Simulation summary

C14 Cr₂Ti, biaxially strained by -1% in the (0001) plane; HSE; calculated electronic band gap 0.00 eV
Pd₃SeS₃Te₂ (P3m1); HSE06+D3(BJ); calculated electronic band gap 0.00 eV
Sn₈Ge₃Si₅ (Pm); PET-OMAD-S (machine-learned potential); G_Hill 23.67 GPa; VRH Young's modulus 61.90 GPa; Poisson's ratio from the Hill-averaged bulk and shear moduli 0.307; Vickers hardness (empirical model) 3.574 GPa; longitudinal sound velocity v_l (polycrystalline) 4.123 km s⁻¹; polycrystalline shear wave velocity 2.174 km s⁻¹
Hg₄CdSeTe₄ (Imm2); r²SCAN; volume per atom 34.3 Å^3/atom
Au₃Cr (I4/mmm); DFT-LDA; orbital moment m_orb of the most strongly magnetic element -0.040 Bohr magnetons; Poisson's ratio from the Hill-averaged bulk and shear moduli 0.367; longitudinal sound velocity v_l (polycrystalline) 3.860 km s⁻¹; polycrystalline shear wave velocity 1.770 km s⁻¹; Θ_D (elastic) 236.5 K
LaAlRu2O6 (R3); DFT-LDA (remark: doubtful: the gap is so narrow that the bands may be crossed or inverted); calculated electronic band gap 0.07 eV
Ni₁₀Mn (C2/m); PBEsol+SOC; density of states N(E) averaged over approximately E_F ± 0.4 eV 1.446 states/eV per atom; maximum site-projected spin moment 3.024 Bohr magnetons; maximum on-site orbital magnetic moment (absolute value) 0.048 Bohr magnetons
Na2GeMoN4 (I-4); PET-OMat-S (machine-learned potential) (remark: without LO-TO splitting); maximum zone-center phonon frequency (no LO-TO splitting) 931 cm⁻¹